| Crystal | Space group | Functional | Result |
|---|---|---|---|
| Y2CoCuAl4 | Amm2 | r2SCAN | mean Bader charge on yttrium atoms 1.58 e; mean Bader charge on cobalt atoms -3.37 e; mean Bader charge on copper atoms -2.70 e; mean Bader charge on aluminum atoms 0.73 e |
| Mg₃Na₂Cl₈ | R3̄m, no. 166 | r²SCAN with spin–orbit coupling | r2SCAN-calculated gap including spin-orbit effects 5.95 eV |